transition-state theory on r2SCAN+rVV10 run on a-SiO2 (4.1 OH/nm²), reaction O-H* + Mo(NtBu)2(NMe2)2 → O-Mo(NtBu)2(NMe2)* + HNMe2 (Mo(NtBu)2(NMe2)2 = bis(tert-butylimido)bis(dimethylamido)molybdenum), cell footprint 1.45 nm², gas pressure set to 10 Pa (remark: this method missed its lab check on sticking probabilities; an upper limit; no saddle was found; one patch of a glass that a learned potential made; the slab has a lower form) finished: lg(r_net / s⁻¹) per site, competing pathways excluded, T = 150 °C = 4.2, lg(r_net / s⁻¹) per site, competing pathways excluded, T = 250 °C = 4.1, lg(r_net / s⁻¹) per site, competing pathways excluded, T = 350 °C = 4.1, lg(r_net / s⁻¹) per site, competing pathways excluded, T = 450 °C = 4.0